DFT results

With ωB97X-D3(BJ), we obtain for gaseous Ir(acac)3⁻ (doublet, anion of: tris(acetylacetonato)iridium) (remark: the ion is at best metastable) a shortest central atom–ligand distance d(Ir–O) of 1.998 Å, a longest center-to-ligand Ir–O distance of 2.057 Å, a smallest O–Ir–O bond angle of 86 ° and a widest O–Ir–O angle of 176 °. With ωB97X-D3(BJ), we obtain for gaseous IrO2(OH)2⁺ (singlet, cation of: dihydroxodioxoiridium) a shortest central atom–ligand distance d(Ir–O) of 1.659 Å, a longest center-to-ligand Ir–O distance of 1.853 Å, a smallest O–Ir–O bond angle of 82 ° and a widest O–Ir–O angle of 124 °. Calculations on gaseous Ir(hfac)(C2H4)⁺ (doublet, cation of: (ethylene)(hexafluoroacetylacetonato)iridium) with ωB97X-D3(BJ) yield a shortest central atom–ligand distance d(Ir–O) of 1.939 Å, a longest center-to-ligand Ir–O distance of 2.002 Å, a distance between the central Ir atom and a coordinating C atom of 2.153 Å, a smallest C2H4-Ir-O angle of 90 degrees, a largest C2H4-Ir-O angle of 177 degrees and an angle subtended at Ir by two O atoms of 94 °. Calculations on gaseous Ir(thd)(CO)⁺ (doublet, cation of: carbonyl(2,2,6,6-tetramethyl-3,5-heptanedionato)iridium) with ωB97X-D3(BJ) yield a shortest central atom–ligand distance d(Ir–O) of 1.939 Å, a longest center-to-ligand Ir–O distance of 1.962 Å, a distance between the central Ir atom and a coordinating C atom of 1.924 Å, a C-Ir-O bond angle (min.) of 89 °, a maximum bond angle θ(C-Ir-O) of 177 ° and an angle subtended at Ir by two O atoms of 95 °. Calculations on gaseous Ir(dmamp)3 (dmamp: 1-dimethylamino-2-methyl-2-propoxo) with PBE0-D3(BJ) yield a smallest Ir-O interatomic distance, central atom to ligand of 1.999 Å, a longest Ir–O coordination distance at the Ir center of 2.003 Å, a smallest Ir-N interatomic distance, central atom to ligand of 2.222 Å, a longest Ir–N coordination distance at the Ir center of 2.238 Å, a q_IAO of the central Ir of 1.04 e and a q_Bader(Ir), central atom of 1.32 e. Calculations on gaseous IrO2(OH)2⁻ (singlet, anion of: dihydroxodioxoiridium) with ωB97X-D3(BJ) yield a shortest central atom–ligand distance d(Ir–O) of 1.700 Å, a longest center-to-ligand Ir–O distance of 2.008 Å, a smallest O–Ir–O bond angle of 90 ° and a widest O–Ir–O angle of 180 °.